HSE06-D3(BJ)//r²SCAN+rVV10 predicts that tetrakis(tert-butoxo)hafnium adsorbed on a full inhibitor layer of trimethoxy(propyl)silane (bound by Si(nPr)(OMe)3 + H* → SiC5H13O2* + CH4O; 2.8 per nm²) on amorphous SiO2 with 4.1 OH/nm² (1.45 nm² supercell) (remark: not checked against measurements; one patch of a glass that a learned potential made; the slab has a lower form) has an adsorption energy for molecular (undissociated) adsorption, negative if favourable of -0.88 eV.